{"compound": "InAl₃Te₄", "space_group": "P6₃mc", "method": "r2SCAN+rVV10 shifted to the HSE06 gap", "calculated energy difference ΔE (absorption onset minus band gap) [eV]": 1.10, "direct absorption onset at α = 10 μm⁻¹ [eV]": 2.90, "absorption coefficient at 589 nm from direct transitions [per μm]": 0.39, "photovoltaic efficiency limit of a 0.5 μm film from direct optical transitions [%]": 8.8}
{"compound": "Ga₄Sb₃As", "space_group": "I-42m", "method": "r2SCAN+rVV10 shifted to the HSE06 gap", "calculated energy difference ΔE (absorption onset minus band gap) [eV]": 0.07, "direct absorption onset at α = 10 μm⁻¹ [eV]": 2.08, "absorption coefficient at 589 nm from direct transitions [per μm]": 11, "photovoltaic efficiency limit of a 0.5 μm film from direct optical transitions [%]": 26.2}
{"compound": "Rb₂SrCdP₂", "space_group": "Pmc2₁", "method": "r2SCAN+rVV10 shifted to the HSE06 gap", "calculated energy difference ΔE (absorption onset minus band gap) [eV]": 0.06, "direct absorption onset at α = 10 μm⁻¹ [eV]": 2.49, "absorption coefficient at 589 nm from direct transitions [per μm]": 5.1, "photovoltaic efficiency limit of a 0.5 μm film from direct optical transitions [%]": 30.1}
{"compound": "Tl₆Se₂S", "space_group": "C2/m", "method": "r2SCAN+rVV10 shifted to the HSE06 gap", "calculated energy difference ΔE (absorption onset minus band gap) [eV]": 0.60, "direct absorption onset at α = 10 μm⁻¹ [eV]": 1.63, "absorption coefficient at 589 nm from direct transitions [per μm]": 27, "photovoltaic efficiency limit of a 0.5 μm film from direct optical transitions [%]": 15.4}
{"compound": "Sr₂CoRuO₆", "space_group": "C2/m", "method": "r2SCAN+U shifted to the HSE06 gap", "calculated energy difference ΔE (absorption onset minus band gap) [eV]": 0.27, "direct absorption onset at α = 10 μm⁻¹ [eV]": 2.48, "absorption coefficient at 589 nm from direct transitions [per μm]": 0.00, "photovoltaic efficiency limit of a 0.5 μm film from direct optical transitions [%]": 12.8}
{"compound": "AgPdF₄", "space_group": "P2₁/c", "method": "r2SCAN shifted to the HSE06 gap", "calculated energy difference ΔE (absorption onset minus band gap) [eV]": 0.14, "direct absorption onset at α = 10 μm⁻¹ [eV]": 1.61, "absorption coefficient at 589 nm from direct transitions [per μm]": 21, "photovoltaic efficiency limit of a 0.5 μm film from direct optical transitions [%]": 29.4}
{"compound": "CsPr₂Ag₃Te₅", "space_group": "Cmcm", "method": "r2SCAN+rVV10 shifted to the HSE06 gap", "remark": "4f levels left out", "calculated energy difference ΔE (absorption onset minus band gap) [eV]": 0.49, "direct absorption onset at α = 10 μm⁻¹ [eV]": 2.38, "absorption coefficient at 589 nm from direct transitions [per μm]": 3.4, "photovoltaic efficiency limit of a 0.5 μm film from direct optical transitions [%]": 16.7}
{"compound": "CaY₂Te₂Se₂", "space_group": "P2/m", "method": "r2SCAN+rVV10 shifted to the HSE06 gap", "calculated energy difference ΔE (absorption onset minus band gap) [eV]": 0.36, "direct absorption onset at α = 10 μm⁻¹ [eV]": 2.87, "absorption coefficient at 589 nm from direct transitions [per μm]": 1.0, "photovoltaic efficiency limit of a 0.5 μm film from direct optical transitions [%]": 19.5}
{"compound": "ThMgIr₂H₆", "space_group": "R-3m", "method": "r2SCAN shifted to the HSE06 gap+SOC", "calculated energy difference ΔE (absorption onset minus band gap) [eV]": 0.89, "direct absorption onset at α = 10 μm⁻¹ [eV]": 1.91, "absorption coefficient at 589 nm from direct transitions [per μm]": 17, "photovoltaic efficiency limit of a 0.5 μm film from direct optical transitions [%]": 10.1}
{"compound": "MnOSe", "space_group": "Pnma", "method": "r2SCAN+rVV10 shifted to the HSE06 gap", "calculated energy difference ΔE (absorption onset minus band gap) [eV]": 1.09, "direct absorption onset at α = 10 μm⁻¹ [eV]": 1.83, "absorption coefficient at 589 nm from direct transitions [per μm]": 34, "photovoltaic efficiency limit of a 0.5 μm film from direct optical transitions [%]": 5.2}
{"compound": "Na₂AgPaTe₄", "space_group": "P2/m", "method": "r2SCAN+rVV10 shifted to the HSE06 gap", "calculated energy difference ΔE (absorption onset minus band gap) [eV]": 0.14, "direct absorption onset at α = 10 μm⁻¹ [eV]": 1.39, "absorption coefficient at 589 nm from direct transitions [per μm]": 21, "photovoltaic efficiency limit of a 0.5 μm film from direct optical transitions [%]": 26.5}
{"compound": "Y₆CmO₁₂", "space_group": "R-3", "method": "r2SCAN shifted to the HSE06 gap", "calculated energy difference ΔE (absorption onset minus band gap) [eV]": 0.11, "direct absorption onset at α = 10 μm⁻¹ [eV]": 2.56, "absorption coefficient at 589 nm from direct transitions [per μm]": 2.0, "photovoltaic efficiency limit of a 0.5 μm film from direct optical transitions [%]": 22.0}
{"compound": "C₁₀H₆Te₂", "space_group": "P-1", "method": "r2SCAN+rVV10 shifted to the HSE06 gap", "calculated energy difference ΔE (absorption onset minus band gap) [eV]": 0.16, "direct absorption onset at α = 10 μm⁻¹ [eV]": 3.01, "absorption coefficient at 589 nm from direct transitions [per μm]": 0.00, "photovoltaic efficiency limit of a 0.5 μm film from direct optical transitions [%]": 6.8}
{"compound": "GdTeAt", "space_group": "Pmmn", "method": "r2SCAN+rVV10 shifted to the HSE06 gap", "calculated energy difference ΔE (absorption onset minus band gap) [eV]": 0.36, "direct absorption onset at α = 10 μm⁻¹ [eV]": 2.65, "absorption coefficient at 589 nm from direct transitions [per μm]": 0.00, "photovoltaic efficiency limit of a 0.5 μm film from direct optical transitions [%]": 12.4}
{"compound": "CsRbSnSe₃", "space_group": "C2/m", "method": "r2SCAN+rVV10 shifted to the HSE06 gap", "calculated energy difference ΔE (absorption onset minus band gap) [eV]": 0.05, "direct absorption onset at α = 10 μm⁻¹ [eV]": 3.19, "absorption coefficient at 589 nm from direct transitions [per μm]": 0.00, "photovoltaic efficiency limit of a 0.5 μm film from direct optical transitions [%]": 7.7}
{"compound": "Sc₂Br₃", "space_group": "C2/m", "method": "r2SCAN+rVV10 shifted to the HSE06 gap", "calculated energy difference ΔE (absorption onset minus band gap) [eV]": 0.17, "direct absorption onset at α = 10 μm⁻¹ [eV]": 1.49, "absorption coefficient at 589 nm from direct transitions [per μm]": 23, "photovoltaic efficiency limit of a 0.5 μm film from direct optical transitions [%]": 27.0}